Sr2GaN (space group Pnma) / r²SCAN+rVV10 / reflectance at 450 nm 30 % / reflectance at 550 nm 24 % / reflectance at 633 nm 20 % / reflectance at 650 nm 20 %
hexagonal CoAl₃ (space group #194) / r²SCAN / reflectance at 450 nm 48 % / reflectance at 550 nm 49 % / reflectance at 633 nm 50 % / reflectance at 650 nm 51 %
tetragonal CuAl (space group #141) / r²SCAN / reflectance at 450 nm 64 % / reflectance at 550 nm 73 % / reflectance at 633 nm 79 % / reflectance at 650 nm 80 %
tetragonal Y₄Pd₁₅Sn (space group #123) / r²SCAN / reflectance at 450 nm 58 % / reflectance at 550 nm 50 % / reflectance at 633 nm 49 % / reflectance at 650 nm 49 %
Sr2Pt4AlGe3 (space group P-4m2) / r²SCAN / reflectance at 450 nm 48 % / reflectance at 550 nm 59 % / reflectance at 633 nm 61 % / reflectance at 650 nm 62 %
Ba2Pd2Ga (space group Fdd2) / r²SCAN / reflectance at 450 nm 42 % / reflectance at 550 nm 46 % / reflectance at 633 nm 53 % / reflectance at 650 nm 55 %
monoclinic Hf₃As (space group #15) / r²SCAN / reflectance at 450 nm 48 % / reflectance at 550 nm 50 % / reflectance at 633 nm 52 % / reflectance at 650 nm 53 %
rhombohedral PaPt₂Zn (space group #166) / r²SCAN / reflectance at 450 nm 52 % / reflectance at 550 nm 53 % / reflectance at 633 nm 55 % / reflectance at 650 nm 56 %